First-principles data

Q: What does r²SCAN+D3(BJ) give for triclinic Hg$_2$AsI$_2$ (P$\bar{1}$) (at 4 GPa)?
A: The lowest optical phonon at the zone centre (negative if imaginary) is 29.94 cm⁻¹.

Q: What does PBEsol+U give for tetragonal zinc aluminum selenide (P$\bar{4}$2m)?
A: The lowest optical phonon at the zone centre (negative if imaginary) is 80.96 cm⁻¹, the mean electronic relative permittivity is 6.604, the long-wavelength refractive index (mean over directions) is 2.570 and the birefringence (extraordinary less ordinary index) is -0.001.

Task: estimate the PBEsol result for monoclinic AcSr$_2$NaTe$_2$Se$_2$ (P2/m).
Answer: lowest optical phonon at the zone centre (negative if imaginary) 43.55 cm⁻¹

Q: What does LDA give for SnO (Pmn21) (+2% biaxial strain in the (001) plane) (remark: doubtful: it relaxed to a cell whose proportions differ from the given one's by over 8%)?
A: The lowest optical phonon at the zone centre (negative if imaginary) is 98.15 cm⁻¹.

Task: estimate the rVV10 result for trigonal indium tin sulfide (InSnS$_3$) (P$\bar{3}$1m) (lattice fixed to that of InGeS$_3$).
Answer: lowest optical phonon at the zone centre (negative if imaginary) 41.79 cm⁻¹

Q: What does PBEsol give for rhombohedral Mg$_2$Be$_2$Se$_3$Te (R3m) (-2% strain applied along the [1$\bar{1}$00] axis)?
A: The lowest optical phonon at the zone centre (negative if imaginary) is 18.75 cm⁻¹.

Q: What does r²SCAN give for HgZn2S3 (Imm2)?
A: The lowest optical phonon at the zone centre (negative if imaginary) is 39.30 cm⁻¹, the mean lattice thermal conductivity at 300 K is 3.739 W/(m K) and the mean lattice thermal conductivity at 300 K with a single isotope of each element is 3.804 W/(m K).

Q: What does PBEsol give for hexagonal titanium palladium germanide (TiPdGe) (P$\bar{6}$2m) (-1% strain applied along the [11$\bar{2}$0] axis)?
A: The lowest optical phonon at the zone centre (negative if imaginary) is 85.91 cm⁻¹.